r2SCAN meta-GGA predicts that a Ga atom (bonded to 4 O; 2.74 Å from the defect) at an O vacancy holding one H (charge +1; as H on metal; the missing O was bonded to 1 In and 2 Ga; nearest metals Ga at 1.7 Å, In at 2.2 Å, Ga at 2.8 Å, Ga at 3.0 Å and Ga at 3.3 Å) in amorphous In-Ga oxide (In:Ga = 1:5) (remark: such values missed their lab check; a learned potential made the glass; includes a lasting rearrangement of the glass) has a gallium-71 quadrupolar coupling C_Q of 24.7 MHz and an EFG tensor asymmetry of 0.36. HSE06 on r2SCAN geometries gives a Ga atom (bonded to 4 O; 1.86 Å from the defect) at an O vacancy (charge +2; the missing O was bonded to 3 Ga; nearest metals Ga at 1.9 Å, Ga at 2.8 Å, Ga at 2.9 Å, Ga at 3.1 Å and Ga at 3.6 Å) in a-Ga-Zn-O (cation ratio Ga:Zn = 5:1) (remark: such values missed their lab check; a learned potential made the glass; includes a lasting rearrangement of the glass) a gallium-71 quadrupolar coupling C_Q of 23.1 MHz. LAK on r2SCAN geometries gives a Ga atom (bonded to 4 O; 2.76 Å from the defect) at an O vacancy (charge 0; the missing O was bonded to 3 Ga; nearest metals Ga at 1.4 Å, Ga at 1.8 Å, Ga at 2.2 Å, Ga at 2.8 Å and Ga at 3.0 Å) in amorphous Ga2O3 (remark: such values missed their lab check; a learned potential made the glass) a gallium-71 quadrupolar coupling C_Q of 13.5 MHz. LAK on r2SCAN geometries gives a Ga atom (bonded to 5 O; 3.65 Å from the defect) at an O vacancy (charge +2; the missing O was bonded to 2 Ga; nearest metals Ga at 1.9 Å, Ga at 2.7 Å, Ga at 2.8 Å, In at 2.8 Å and Ga at 3.1 Å) in amorphous In-Ga oxide (In:Ga = 1:2) (remark: such values missed their lab check; a learned potential made the glass) a gallium-71 quadrupolar coupling C_Q of 20.8 MHz. HSE06 on r2SCAN geometries predicts that a Ga atom (bonded to 4 O; 3.72 Å from the defect) at an O vacancy holding one H (charge +1; as H on metal; the missing O was bonded to 3 In and 1 Ga; nearest metals Ga at 1.8 Å, In at 2.2 Å, In at 2.3 Å, In at 2.8 Å and Ga at 3.4 Å) in a-In-Ga-O (cation ratio In:Ga = 3:1) (remark: such values missed their lab check; a learned potential made the glass; the sign means little, as η is near 1) has a gallium-71 quadrupolar coupling C_Q of 20.2 MHz. r2SCAN meta-GGA gives a Ga atom (bonded to 5 O at 1.89 to 1.98 Å) in non-crystalline In–Ga–Zn oxide with [In]:[Ga]:[Zn] = 1:3:2 (quenched sample no. 6, free of defects) (remark: such values missed their lab check; a learned potential made the glass) a gallium-71 quadrupolar coupling C_Q of 14.6 MHz and an EFG tensor asymmetry of 0.58. HSE06 on r2SCAN geometries gives a Ga atom (bonded to 4 O; 3.60 Å from the defect) at an O vacancy holding two H (charge 0; as two H on metals; the missing O was bonded to 1 In, 1 Ga and 1 Zn; nearest metals Ga at 1.7 Å, Zn at 2.1 Å, In at 2.3 Å, Ga at 3.3 Å and Ga at 3.7 Å) in non-crystalline In–Ga–Zn oxide with [In]:[Ga]:[Zn] = 1:4:1 (remark: such values missed their lab check; a learned potential made the glass) a gallium-71 quadrupolar coupling C_Q of -15.6 MHz. r2SCAN meta-GGA predicts that a Ga atom (bonded to 4 O; 3.34 Å from the defect) at interstitial H (charge -1; as H on metal; nearest metals Ga at 1.7 Å, Zn at 1.7 Å, Zn at 2.7 Å, Ga at 3.3 Å and Ga at 3.3 Å) in amorphous InGaZnO4 (remark: such values missed their lab check; a learned potential made the glass; usually not the lowest form at this charge; includes a lasting rearrangement of the glass) has a gallium-71 quadrupolar coupling C_Q of -12.4 MHz and an EFG tensor asymmetry of 0.63. r2SCAN meta-GGA gives a Ga atom (bonded to 4 O; to 5 O without the defect; 3.47 Å from the defect) at interstitial H (charge +1; as a hydroxyl; nearest metals Zn at 2.4 Å, Zn at 2.5 Å, Ga at 2.6 Å, Zn at 2.7 Å and Ga at 3.0 Å) in a-Ga-Zn-O (cation ratio Ga:Zn = 2:1) (remark: such values missed their lab check; a learned potential made the glass; includes a lasting rearrangement of the glass) a gallium-71 quadrupolar coupling C_Q of -8.3 MHz and an EFG tensor asymmetry of 0.67. r2SCAN meta-GGA gives a Ga atom (bonded to 4 O at 1.81 to 1.89 Å) (the higher in coupling of 2 such) in a-Ga-Zn-O (cation ratio Ga:Zn = 1:1) (quenched sample no. 5, free of defects) (remark: such values missed their lab check; a learned potential made the glass) a gallium-71 quadrupolar coupling C_Q of 11.2 MHz and an EFG tensor asymmetry of 0.77. r2SCAN meta-GGA gives a Ga atom (neighbours O at 1.86, 1.91, 1.91 and 2.00 Å; H at 1.77 Å; nearest metal In at 3.01 Å; 1.77 Å from the defect) at an O vacancy holding two H (charge 0; as two H on metals; the missing O was bonded to 1 In and 2 Ga; nearest metals Ga at 2.0 Å, Ga at 2.1 Å, In at 2.4 Å, In at 2.9 Å and Ga at 3.6 Å) in a-In-Ga-O (cation ratio In:Ga = 2:1) (remark: such values missed their lab check; a learned potential made the glass; the sign means little, as η is near 1) a gallium-71 quadrupolar coupling C_Q of 6.9 MHz and an EFG tensor asymmetry of 0.94. HSE06 on r2SCAN geometries gives a Ga atom (bonded to 5 O; 3.43 Å from the defect) at interstitial H (charge +1; as a hydroxyl; nearest metals Zn at 2.4 Å, Zn at 2.4 Å, Zn at 2.5 Å, In at 2.8 Å and Ga at 2.8 Å) in non-crystalline In–Ga–Zn oxide with [In]:[Ga]:[Zn] = 1:3:6 (remark: such values missed their lab check; a learned potential made the glass; includes a lasting rearrangement of the glass) a gallium-71 quadrupolar coupling C_Q of 8.7 MHz. r2SCAN meta-GGA predicts that a Ga atom (bonded to 4 O at 1.82 to 1.87 Å) in non-crystalline In–Ga–Zn oxide with [In]:[Ga]:[Zn] = 2:3:1 (quenched sample no. 3, free of defects) (remark: such values missed their lab check; a learned potential made the glass) has a gallium-71 quadrupolar coupling C_Q of -7.2 MHz and an EFG tensor asymmetry of 0.81. LAK on r2SCAN geometries gives a Ga atom (bonded to 4 O; 2.36 Å from the defect) at interstitial H (charge -1; as a hydroxyl; nearest metals Ga at 2.4 Å, Zn at 2.5 Å, In at 2.6 Å, In at 2.8 Å and In at 2.9 Å) in non-crystalline In–Ga–Zn oxide with [In]:[Ga]:[Zn] = 3:1:1 (remark: such values missed their lab check; a learned potential made the glass; it may ionize in a larger cell; metals trap two of the electrons, and in HSE06 such forms are almost never as stable as charge +1; includes a lasting rearrangement of the glass) a gallium-71 quadrupolar coupling C_Q of 25.4 MHz. r2SCAN meta-GGA predicts that a Ga atom (bonded to 4 O; 3.81 Å from the defect) at interstitial H (charge +1; as a hydroxyl; nearest metals In at 2.7 Å, In at 2.8 Å, Zn at 2.9 Å, Zn at 2.9 Å and Ga at 3.1 Å) in non-crystalline In–Ga–Zn oxide with [In]:[Ga]:[Zn] = 1:1:2 (remark: such values missed their lab check; a learned potential made the glass) has a gallium-71 quadrupolar coupling C_Q of 8.8 MHz and an EFG tensor asymmetry of 0.27. r2SCAN meta-GGA gives a Ga atom (bonded to 5 O at 1.87 to 2.30 Å) in amorphous Ga-Zn oxide (Ga:Zn = 1:5) (defect-free, quenched sample 7) (remark: such values missed their lab check; a learned potential made the glass; the sign means little, as η is near 1) a gallium-71 quadrupolar coupling C_Q of -14.9 MHz and an EFG tensor asymmetry of 0.93.